Simulation summary

SrTiF6 (space group Fm-3m)
functional: TPSS
remark: doubtful: it includes the strain energy of another functional's geometry
ΔEf: -3.65 eV atom⁻¹

TiSiO₄ (titanium orthosilicate) (space group C222₁)
functional: LAK
ΔEf: -3.14 eV atom⁻¹

Al₃GaB₂As₆ (space group P3m1)
functional: PBEsol
ΔEf: -0.10 eV atom⁻¹

In₃AlNP₃ (space group Cm)
functional: PET-OMat-S (machine-learned potential)
ΔEf: -0.26 eV atom⁻¹

Ag₂B₂SeTe₃ (space group C2)
functional: AM05
remark: doubtful: it includes the strain energy of another functional's geometry
ΔEf: 0.14 eV atom⁻¹

Ca2Mn4N2AsP (space group Amm2)
functional: PET-OMat-S (machine-learned potential)
remark: not the ground state
ΔEf: -0.76 eV atom⁻¹

HgZn₃S₃Te (space group Pmm2)
functional: PBEsol
ΔEf: -0.55 eV atom⁻¹

Cd₃BeSe₂Te₂ (space group Pmm2)
functional: r2SCAN
ΔEf: -0.60 eV atom⁻¹

Sr2ZnCdO2Te2 (space group Cm)
functional: SevenNet-0 (machine-learned potential)
ΔEf: -1.58 eV atom⁻¹

Li2Tl2STe3 (space group C2)
functional: MACE-MPA-0+D3(BJ) (machine-learned potential)
ΔEf: -0.48 eV atom⁻¹

Ti2Co3Cu (space group R-3m)
functional: SevenNet-l3i5 (machine-learned potential)
ΔEf: -0.25 eV atom⁻¹

Ti7Au (space group P4/mmm)
functional: HSE06
remark: doubtful: it includes the strain energy of another functional's geometry
ΔEf: -0.06 eV atom⁻¹

CsNaMgO2 (space group C2/c)
functional: PBEsol
ΔEf: -1.77 eV atom⁻¹

RhCoAs₂ (space group Pmn2₁)
functional: r2SCAN
ΔEf: -0.32 eV atom⁻¹

W₂CaBaO₈ (space group I4̄m2)
functional: r²SCAN+rVV10
ΔEf: -2.79 eV atom⁻¹

Zn₂LaBaSi₂ (space group P3̄m1)
functional: HSE06
ΔEf: -0.56 eV atom⁻¹